DFT results

Crystal  Space group  System  Functional  Remark  Result
α-Al2O3  R-3c  P on O's site  r²SCAN with HSE06 band edges  an unsure finite-size correction; the carriers may be the host's own; a charge may not be stable; the host's gap may be too narrow; this method missed its lab check  charge-state transition level (7+/5+) referenced to the VBM 0.63 eV; charge-state transition level (7+/5+) under the CBM 7.48 eV
baddeleyite (ZrO2)  -  substitutional Li impurity at the Zr site (Li_{Zr}), lowest formation energy configuration for each q  HSE06  not checked against measurements  charge-state transition level (−/3−) referenced to the VBM 1.73 eV; linear pressure coefficient of ε(-1/-3) − E_VBM 12 meV/GPa; d(EC − ET)/dp, -1/-3 level -16 meV/GPa
an extra Mo atom in phosphosilicate glass with one P to eight Si  -  mean over cells' lowest sites  r²SCAN+rVV10 on r²SCAN geometries  not checked against measurements; the glass is a bond-switching model  charge-state transition level (3+/2+) referenced to the VBM 0.66 eV; charge-state transition level (2+/+) referenced to the VBM 2.19 eV; charge-state transition level (+/0) referenced to the VBM 2.35 eV
interstitial Cu in amorphous Ge2As3Se5  -  cell average, taking the minimum-energy configuration from each cell  PBEsol on r²SCAN geometries  not checked against measurements; a learned potential made the glass; the guest binds to a flaw of the glass in some cells; charge or spin leaves the guest in some cells  charge-state transition level (+/0) referenced to the VBM 0.70 eV; charge-state transition level (0/−) referenced to the VBM 0.71 eV
ordered Hf0.5Zr0.5O2  P21, #4  substitutional Si impurity at the O site (Si_{O}), ordered alloy, 2a site coordinated by 2 Zr, 1 Hf and 1 O at an average distance of 2.21 Å  HSE06  the host's gap may be too narrow  charge-state transition level (0/2−) referenced to the VBM 4.63 eV; charge-state transition level (0/2−) under the CBM 1.11 eV
rutile TiO2  P42/mnm  interstitial K  DD-RSH-CAM  a lower state may be missing; this method missed its lab check  charge-state transition level (+/0) referenced to the VBM 3.39 eV; charge-state transition level (+/0) under the CBM 0.69 eV
ferroelectric LiNbO3  R3c, #161  substitutional La impurity at the Li site (La_{Li})  HSE06  less sure for a partly filled d or f shell; the host's gap is unsure  charge-state transition level (2+/+) referenced to the VBM 4.35 eV; charge-state transition level (2+/+) under the CBM 0.88 eV
baddeleyite-type HfO2  -  H-Al pair (H_{i}–Al_{Hf}), lowest formation energy configuration for each q  DD-r²SCAN  not checked against measurements  charge-state transition level (0/2−) referenced to the VBM 4.91 eV; linear pressure coefficient of ε(0/-2) − E_VBM 9 meV/GPa; d(EC − ET)/dp, 0/-2 level -1 meV/GPa
beta-Si3N4  P63/m  interstitial Ir, net spin 2 μB at charge +1 and 1 μB at charge 0  HISS  this method missed its lab check  charge-state transition level (+/0) referenced to the VBM 3.85 eV; charge-state transition level (+/0) under the CBM 2.78 eV
zinc-blende BAs  -  B vacancy defect (v_{B}), M_tot = 1 μ_B at q = -2, M_tot = 0 μ_B at q = -3  r²SCAN  this method missed its lab check  charge-state transition level (2−/3−) referenced to the VBM 1.31 eV; charge-state transition level (2−/3−) under the CBM 0.07 eV
Ti_Mo with adjacent adsorbed H in monolayer 2H-MoS2 without substrate  -  -  r²SCAN+rVV10 with spin–orbit coupling  the same atoms are lower as another defect; such values missed their lab check  charge-state transition level (+/0) referenced to the VBM -0.19 eV; charge-state transition level (+/0) under the CBM 1.92 eV; defect level ε(+1/0) with respect to the vacuum level -6.31 eV; charge-state transition level (0/−) referenced to the VBM 0.71 eV; charge-state transition level (0/−) under the CBM 1.02 eV; defect level ε(0/-1) with respect to the vacuum level -5.42 eV
alpha-quartz SiO2  P3221, #154  substitutional P impurity at the O site (P_{O}), total magnetization (μB): 1 for q = +2, 2 for q = +1, metastable minimum for q = +1  HSE06  it has rearranged away from the named sites  charge-state transition level (2+/+) referenced to the VBM 2.29 eV; charge-state transition level (2+/+) under the CBM 5.54 eV
zinc-blende BN  -  substitutional Mn impurity at the B site (Mn_{B}), lowest formation energy configuration for each q  HSE06  the spin is unsure; not checked against measurements  charge-state transition level (0/−) referenced to the VBM 2.90 eV; linear pressure coefficient of ε(0/-1) − E_VBM 9 meV/GPa; d(EC − ET)/dp, 0/-1 level -6 meV/GPa
WO3  P21/c, #14  substitutional Hf impurity at the W site (Hf_{W})  r²SCAN with HSE06 band edges  spin-orbit coupling matters here, and is left out; less sure for a partly filled d or f shell; the host's gap is unsure  charge-state transition level (2+/+) referenced to the VBM 0.71 eV; charge-state transition level (2+/+) under the CBM 2.40 eV
zinc-blende AlP  -  substitutional Ti impurity at the Al site (Ti_{Al})  HSE06  less sure for a partly filled d or f shell; this method missed its lab check  charge-state transition level (+/0) referenced to the VBM 0.98 eV; charge-state transition level (+/0) under the CBM 1.30 eV; charge-state transition level (0/−) referenced to the VBM 2.12 eV; charge-state transition level (0/−) under the CBM 0.17 eV
MgO  Fm-3m  Na on Mg's site next to a vacancy of Mg, in its lowest form at each charge  DD-r²SCAN  not checked against measurements  charge-state transition level (0/−) referenced to the VBM 1.76 eV; linear pressure coefficient of ε(0/-1) − E_VBM 1 meV/GPa; d(EC − ET)/dp, 0/-1 level 64 meV/GPa